formula  space group  case  method  remark  result
zincite (zinc oxide)  -  scandium replacing zinc (ScZn), +1 charge state, 1 × 10²⁰ defects per cm³, excluding scattering by free carriers, isotropic average  PBEsol (partly with r2SCAN force constants) + T-matrix and Boltzmann transport  the same calculation in r2SCAN missed its lab check on dopants that give free carriers; the defect's scattering is probably a little low  decrease in the lattice contribution to the thermal conductivity at 300 K 12 %; defect contribution to the thermal resistivity at 300 K 3.1 m K/kW
gas-phase reaction Ir(MeCp)(CO)2 + H2 → IrH(CO)2 + MeCpH  -  -  r2SCAN-D4//PBE0-D3(BJ)  not checked against measurements; the saddle lies below the separated products; oxidative addition wasn't searched  one-step enthalpic barrier at 298 K, measured from the isolated reactants 137.2 kJ/mol
InGaZnO4 (amorphous, low density, 4.75 g/cm³)  -  O atom (bonded to 3 In; 3.38 Å from the defect) at interstitial H (charge +1; as a hydroxyl; nearest metals In at 2.7 Å, In at 2.8 Å, Zn at 2.9 Å, In at 3.2 Å and In at 3.6 Å)  HSE06 on r2SCAN geometries  such values missed their lab check; a learned potential made the glass; includes a lasting rearrangement of the glass; the sign means little, as η is near 1  ¹⁷O quadrupole coupling C_Q (eQV_zz/h) -4.06 MHz
β-phase Si3N4(10-10) with surface group densities of 4.5 nm⁻² (NH2) and 4.5 nm⁻² (NH)  -  reaction NH2* + H2S → SH* + NH3 (surface group's replacement), A = 1.32 nm² per surface cell  r2SCAN+rVV10  not checked against measurements  adsorption energy before reaction (negative if bound) -0.44 eV; energy of reaction between isolated reactants and isolated products 0.21 eV; energy of reaction from isolated reactants to isolated products, at the best site identified 0.07 eV; reaction energy excluding product desorption (separated reactants to adsorbed products) -0.20 eV; desorption energy of the volatile product 0.42 eV
interstitial oxygen near the interface between amorphous HfO2 and the underlying amorphous InGaZn4O7  -  d = 1.2 Å into a-HfO2 from interface 1, configuration 2 O at q = +2 and 2 Hf + 1 Zn at q = -2, EF − EV(a-InGaZn4O7) = 0, O2-molecule chemical potential  r2SCAN meta-GGA  one site in one model; its depth differs with its charge; not checked against measurements  ΔEf, charge state +2 0.12 eV
non-crystalline In-Zn oxide of metal composition In:Zn = 1:2  -  O atom (bonded to 4 In; 2.64 Å from the defect) at an O vacancy (charge 0; the missing O was bonded to 2 In and 2 Zn; nearest metals In at 1.5 Å, Zn at 1.9 Å, In at 2.6 Å, Zn at 3.0 Å and Zn at 3.0 Å)  LAK on r2SCAN geometries  such values missed their lab check; a learned potential made the glass  ¹⁷O quadrupole coupling C_Q (eQV_zz/h) 3.10 MHz
interstitial H in amorphous Ga-Zn oxide (Ga:Zn = 1:1)  -  charge +1, as a hydroxyl whose O is bonded to Ga at 1.93 Å, Zn at 2.02 Å, Zn at 2.14 Å, with the next O 1.71 Å from H  r2SCAN meta-GGA  a learned potential made the glass; this method's wavenumbers just missed their lab check  ω(O-H), harmonic stretch 3296 1/cm; O-H bond length 0.983 Å; q_Bader(H) 0.62 e
bare Cu(111)  -  reaction C6H4N3* + H2 → benzotriazole + H* at a full inhibitor layer of benzotriazole (bound by benzotriazole → C6H4N3* + ½ H2; 4.7 per nm²), 1.48 nm² cell  RPBE//r2SCAN+rVV10  r2SCAN+rVV10 missed its lab check on layers' densities and losses; other bonds change too  ΔE, separated reactants → separated products -1.75 eV; ΔE_des (gaseous product) -1.39 eV
Ru(0001) (clean surface)  -  Mo(C6H6)2 adsorbed, A = 1.01 nm² per cell  r2SCAN+rVV10  a structure isn't fully relaxed; crowded by its periodic images; the adsorbed molecule has a nearly broken bond  molecular ΔE_ads (negative for binding) -4.47 eV
layer of (100)-oriented o-HfO2 with an amorphous SiO2 underlayer  -  Hf atom (bonded to 6 O at 2.04 to 2.28 Å; 0.9 Å into the orthorhombic HfO2 from the interface) in a stack  HSE06 ΔSCF  atoms' shifts narrowly missed their lab check; one small model of the interface; the frozen core made Hf's shifts 21% too large in test molecules  Hf 4f binding energy shift with respect to the average peak position within the orthorhombic HfO2 0.53 eV
SiCl3CH3(ads) on hex. MoSi2(10-11) (Si-term.)  -  -  detailed balance with unit sticking on r2SCAN+rVV10//rev-vdW-DF2  the same calculation in rev-vdW-DF2 missed its lab check on binding energies  base-10 logarithm of the desorption rate constant in s⁻¹ at 200 °C 11.6; base-10 logarithm of the desorption rate constant in s⁻¹ at 300 °C 12.3; base-10 logarithm of the desorption rate constant in s⁻¹ at 400 °C 12.8
[MoF6]3− in water  -  octahedrally coordinated, quartet spin state  B3LYP-D4/C-PCM with 12 explicit outer waters  -  average first-shell Mo–F distance 2.076 Å; hydrogen-bond number NHB (donor: solute, acceptor: outer waters) 0.00; number of H-bonds accepted from outer-shell waters 10
amorphous Ga2O3  -  Ga atom (bonded to 4 O; 3.60 Å from the defect) at interstitial H (charge -1; as H on metal; nearest metals Ga at 1.6 Å, Ga at 2.8 Å, Ga at 2.9 Å, Ga at 3.0 Å and Ga at 3.2 Å)  LAK on r2SCAN geometries  such values missed their lab check; a learned potential made the glass; usually not the lowest form at this charge  ⁷¹Ga quadrupole coupling constant (C_Q) 5.6 MHz
non-crystalline In-Zn oxide of metal composition In:Zn = 1:1  -  O atom (neighbours In at 2.05 Å (which has 5 O), In at 2.05 Å (5 O), In at 2.08 Å (6 O)), pristine structure from quench run 2, 1 eV line broadening, absolute energy scale set by the measured peak of ZnO  LAK with a full core hole on r2SCAN geometries  such values missed their lab check; a learned potential made the glass  E_onset (O K-edge, σ = 0.25 Mb) 531.64 eV; centroid energy of the O K-edge absorption spectrum between 528 and 548 eV 538.45 eV; E_peak (O K-edge XAS, peak 1 of 3) 534.9 eV; O K-edge XAS peak position (peak 2 of 3) 538.6 eV; position of the 3rd of 3 oxygen K-edge X-ray absorption peaks 545.4 eV
HF-induced splitting of the Si–N bond in a water-solvated silicon nitride cluster (Si(OH)3-N(SiH3)2)  -  extra explicit waters: 3, etchant: 1 M, mechanism: associative  ωB97M-V/C-PCM//B3LYP-D4  this method missed its lab check  ΔG(separated reactants → reactant complex) at 25 °C 19.8 kJ/mol; relative Gibbs free energy of TS1 (Si-F bond forming and 2 H transfers, 25 °C, separated reactants set to zero) 76.0 kJ/mol; Gibbs free energy of the first intermediate (adduct) relative to the separated reactants at 25 °C 46.6 kJ/mol; Gibbs free energy of the second transition state (H transfer) relative to the separated reactants at 25 °C 67.1 kJ/mol; ΔG(IM2) relative to isolated reactants (adduct, T = 25 °C) 15.4 kJ/mol; Gibbs energy ΔG of the Si–N bond-breaking transition state TS3 at 25 °C referenced to infinitely separated reactants 17.1 kJ/mol
gas-phase dissociative electron attachment e⁻ + InMe2(CH2SiMe3) → InMe(CH2SiMe3) + CH3⁻  -  -  PBE0-D3(BJ)//ωB97X-D3(BJ)  not checked against measurements  thermochemical reaction threshold ΔE(0 K) 2.66 eV
alpha-tin monoxide  -  potassium at an interstitial site (K_i)  DD-RSH-CAM  -  K–O nearest-neighbour bond length for charge +1 2.54 Å
gaseous RhH⁻  -  doublet, anion of: rhodium monohydride  PBE0-D3(BJ)//ωB97X-D3(BJ)  -  relative electronic energy of the quartet state (doublet = 0) 0.53 eV
gaseous SiMe(NMe2)3  -  name: tris(dimethylamino)(methyl)silane  B2GP-PLYP-D3(BJ)//ωB97X-D3(BJ)  not checked against measurements  vertical ionization potential 7.66 eV; AIE 7.13 eV
alpha-quartz SiO2  P3221  B on Si's site next to interstitial Na, charge 0, C1 symmetry, local vibrational mode: the 3rd highest of 3, in a phonon gap  PBEsol at r2SCAN's lattice  its lab check passed, but had no case like this; may lie within the host's longitudinal optical band  vibrational frequency in the harmonic approximation 886 1/cm
gas-phase dissociative electron attachment e⁻ + Ga(acac) → Ga + acac⁻  -  acac: acetylacetonato  PBE0-D3(BJ)//ωB97X-D3(BJ)  not checked against measurements  thermochemical reaction threshold ΔE(0 K) 1.56 eV
loss of one H atom from adsorbed CH3CH2CH2CH3 to the surface, forming CH3CH2CH2CH2* and H*, on Si-terminated WSi2(112) in the tetragonal phase  -  -  RPBE//rev-vdW-DF2  -  Ea,app (from the gas-phase reactant) 1.76 eV
YAl3N4  Cm  Sb on Al's site, an ordered alloy, on the 2a site with 4 N neighbours at a mean 1.96 Å, with the pure elements as reservoirs  rev-vdW-DF2 with HSE06 band edges  not checked against measurements  formation energy ΔEf with the Fermi level at the center of the bandgap 4.54 eV; defect charge state q (EF at midgap) 0.00 e
O vacancy in amorphous In–Ga–Zn–O with a cation ratio In:Ga:Zn of 3:1:2  -  Fermi level at the conduction band minimum (CBM), statistics over 25 possible electron trap sites  HISS  a learned potential made the glass; not checked against measurements  percentage of sites whose stable charge state is 0 52 %; percentage of sites whose stable charge state is +2 48 %
solid Ir2(cod)2(OEt)2  -  molecular crystal, space group P2/c, 2 formula units per primitive cell  rev-vdW-DF2  -  nearest Ir–C distance between neighboring molecules 3.82 Å
gaseous RhCl(CO)2  -  10 Pa in 100 Pa N2  PBE0-D3(BJ)  not checked against measurements  log10 of the thermodynamic equilibrium fraction of formula units found as monomers at T = 100 °C -9.4; log10 of the thermodynamic equilibrium fraction of formula units found as monomers at T = 200 °C -5.9; log10 of the thermodynamic equilibrium fraction of formula units found as monomers at T = 300 °C -3.6; log10 of the thermodynamic equilibrium fraction of formula units found as monomers at T = 400 °C -2.0
gas-phase reaction CH3CHCO → CH2CHCO + H  -  -  optB88-vdW//PBE0-D3(BJ)  not checked against measurements  reaction enthalpy at 298 K 361.5 kJ/mol
gas-phase dissociation Hmmp⁺ → CH3OCHC(CH3)2OH⁺ + H  -  parent molecule: 1-methoxy-2-methyl-2-propanol  ωB97M-V//ωB97X-D3(BJ)  not checked against measurements  energy of dissociation at 0 K 1.60 eV
TiP-type HfP  P63/mmc  -  rev-vdW-DF2  -  highest phonon wavenumber, LO-TO splitting not included 405 1/cm; E_ZPE 0.042 eV per atom; S_vib at 298 K per mole of formula units 57.2 J/(mol K)
hydrogen-passivated silicon (001) 2×1 surface having SB steps without rebonded edge atoms  -  reaction Si3H8(g) + H* → Si2H5* + SiH4(g) (exchange with a surface group; the molecule's Si atom gives one of its own H atoms to the leaving group, and takes the surface's) at a surface Si atom at a step's edge, A = 4.73 nm² per surface cell  transition-state theory on ωB97M-V//r2SCAN+rVV10  not checked against measurements  log rate (base 10, s⁻¹ per free site) with the gas at 1 Torr as the initial state, at 400 °C -7.5; log rate (base 10, s⁻¹ per free site) with the gas at 1 Torr as the initial state, at 600 °C -5.4; log rate (base 10, s⁻¹ per free site) with the gas at 1 Torr as the initial state, at 800 °C -4.1; log rate (base 10, s⁻¹ per free site) with the gas at 1 Torr as the initial state, at 1000 °C -3.1; log10 of the rate constant in s⁻¹ from the adsorbed state at 400 °C 0.4; log10 of the rate constant in s⁻¹ from the adsorbed state at 600 °C 3.1
α-alumina  -  carbon replacing aluminum (CAl), charge +3, C1 but nearly C3 symmetry, local vibrational mode: the highest of 3  HSE06 at r2SCAN's lattice  its lab check passed, but had no case like this  vibrational frequency in the harmonic approximation 1450 1/cm
4H-silicon carbide  P63mc  hydrogen at an interstitial site (H_i), 4H structure, net charge -1  HSE06 hybrid DFT  -  on-site IFC of H (softest axis) 7.7 eV/Å²; middle eigenvalue of the on-site force-constant matrix of H 7.7 eV/Å²; on-site force constant of H along the stiffest direction 8.1 eV/Å²